Computed values

A sheet of Si5GeAs3P3 was studied in PET-OMat-S (machine-learned potential), where its alloy formation energy referenced to the corresponding Ge₂AsP and Si₂AsP sheets equals 3.790 meV per atom. Within PET-OMat-S (machine-learned potential), a two-dimensional crystal of SiGe₅As₃P₃ is found to have an alloy formation energy referenced to the corresponding Ge₂AsP and Si₂AsP sheets of 5.110 meV per atom.